P-3m1 HfS2(0001) on I-42m Ag2BaGeS4(110); r2SCAN+rVV10 with HSE06 band edges; valence band discontinuity ΔE_v (positive if higher in HfS₂) -1.27 eV; conduction band discontinuity ΔE_c (positive if higher in HfS₂) -1.06 eV
cubic strontium chloride (110)/cubic barium stannate (110) stack, lattice match 4; r2SCAN+rVV10 with HSE06 band edges; valence band discontinuity ΔE_v (positive if higher in SrCl₂) -0.357 eV; conduction band discontinuity ΔE_c (positive if higher in SrCl₂) 3.71 eV
D022 NbGa₃ (112) on a monoclinic bismuth oxide (010) substrate; r2SCAN+rVV10 (remark: this method failed a lab check: work of separation); work of separation (WoS) 0.919 J m⁻²
Pm-3m Na3OCl(110) on Fd-3m Ge(110), fit 2; r2SCAN+rVV10 with HSE06 band edges; valence band discontinuity ΔE_v (positive if higher in Na₃OCl) -2.65 eV; conduction band discontinuity ΔE_c (positive if higher in Na₃OCl) 0.343 eV
monolayer HfSe2 on Y(0001); r2SCAN+rVV10 (remark: the sheet didn't stay whole); unrelaxed work of separation W_sep 2.39 J m⁻²; interfacial spacing 2.01 Å; contact work function 3.24 eV; vacuum level with the sheet relative to that without it 1.46 eV
LaSnBi in P4/nmm, partner: MgO(001); r2SCAN+rVV10; r2SCAN+rVV10 work of adhesion to MgO(001) 0.47 J m⁻²
cubic zirconia (110)/PuBr3-type dysprosium chloride (001) stack; r2SCAN+rVV10 with HSE06 band edges (remark: 4f levels left out); valence band discontinuity ΔE_v (positive if higher in ZrO₂) 2.56 eV; conduction band discontinuity ΔE_c (positive if higher in ZrO₂) 2.77 eV
cubic cesium hexachloroplumbate(IV) (100)/monoclinic gadolinium niobate (010) stack; r2SCAN+rVV10 with HSE06 band edges (remark: 4f levels left out); valence band discontinuity ΔE_v (positive if higher in Cs₂PbCl₆) 0.349 eV; conduction band discontinuity ΔE_c (positive if higher in Cs₂PbCl₆) -2.42 eV
orthorhombic potassium niobate (010)/cubic barium stannate (110) stack, lattice match 2; r2SCAN+rVV10 with HSE06 band edges; valence band discontinuity ΔE_v (positive if higher in KNbO₃) 0.108 eV; conduction band discontinuity ΔE_c (positive if higher in KNbO₃) 0.814 eV
orthorhombic SrCaSi (001)/cubic silicon (100) stack, lattice match 2; r2SCAN+rVV10 with HSE06 band edges; valence band discontinuity ΔE_v (positive if higher in SrCaSi) 0.381 eV; conduction band discontinuity ΔE_c (positive if higher in SrCaSi) 0.107 eV
monoclinic scandium tantalate (010) on a tetragonal silver hexafluorotantalate (001) substrate; r2SCAN+rVV10; work of separation (WoS) 0.908 J m⁻²; shortest film–substrate distance 2.30 Å; interface dipole potential step ΔV 0.654 eV
Zn₃Se₂S in Cc; r2SCAN meta-GGA; calculated density 4.94 g/cc; E_compound − E_competing phases 5 meV per atom; cohesive energy E_c 2.96 eV per atom
cubic titanium carbide (100) on a cubic calcium sulfide (100) substrate; r2SCAN+rVV10; shortest film–substrate distance 2.98 Å; interface dipole potential step ΔV 0.635 eV
tetragonal Sr₂ZnN₂ (110)/monoclinic titanium trisulfide (001) stack; r2SCAN+rVV10 with HSE06 band edges; valence band discontinuity ΔE_v (positive if higher in Sr₂ZnN₂) 0.266 eV; conduction band discontinuity ΔE_c (positive if higher in Sr₂ZnN₂) 0.800 eV
face-centered cubic silver (111) on a cuprite cuprous oxide (111) substrate; r2SCAN+rVV10 (remark: this method failed a lab check: work of separation); work of separation (WoS) 1.75 J m⁻²
Fm-3m Ir2P(111) on P63/mmc Ti3Al(0001); r2SCAN+rVV10; work of separation (WoS) 4.63 J m⁻²; shortest film–substrate distance 2.37 Å; ΔΦ (Ir₂P relative to Ti₃Al) 0.616 eV